DFT results

formula & space group & theory & result \\
\hline
Ca5AsP7 & Cm & r2SCAN & avg. NN distance (P) 2.164 Å; avg. NN distance (As) 2.275 Å \\
In2GaBSbP3 & Pmm2 & r2SCAN & avg. NN distance (P) 2.151 Å \\
SbPSSe$_{2}$ & Cm & rVV10 & avg. NN distance (P) 2.292 Å; avg. NN distance (Sb) 2.585 Å \\